crystal	system	functional	remark	result
bare β-Si3N4(0001)	surface N atom (bonded to 2 Si, and to C of the adsorbate; 0.3 Å below the adsorbate-free surface's top heavy atom; one of 3 alike) beside intact adsorbed pyridine, coverage 0.67 per nm²	HSE06 ΔSCF on r2SCAN+rVV10 geometries	its lab check passed, but had no case like this; the surface is metastable, as it has a lower form	core-level N 1s binding energy (from the vacuum level of the adsorbate-free surface, calibrated to one measured line) 402.90 eV; core-level N 1s binding-energy shift (relative to the substrate's own line) 0.24 eV
(101) surface of α-cristobalite SiO2 with a single-silanol density of 4.9 nm⁻²	N atom (in C10H29N4Ta; bonded to 2 C and Ta) of reacted Ta(NtBu)(NMe2)3 (turned into C10H29N4Ta (with H2 from the slab, on O)), θ = 0.61 nm⁻²	r2SCAN ΔSCF on r2SCAN+rVV10 geometries	its lab check passed, but had no case like this; other products may be lower	core-level N 1s binding energy (from the vacuum level of the adsorbate-free surface, calibrated to one measured line) 403.99 eV